[YF<sub>6</sub>]³⁻ anion in water, singlet with an octahedral ligand arrangement by B3LYP-D4/C-PCM with no outer waters → Y–F bond distance 2.204 Å